Crystal	Case	Method	Remark	Et − Ev (0/-2), a-HfO2 [eV]
Si-on-Hf substitutional defect near the amorphous HfO2/amorphous SiO2 heterointerface	0.3 Å into the amorphous HfO2 from interface 2, at a site bonded to 7 O	TASK	one site in one model; the glass itself may hold the carrier; not converged with the cell's size; the same calculation in HSE06 missed its lab check	4.86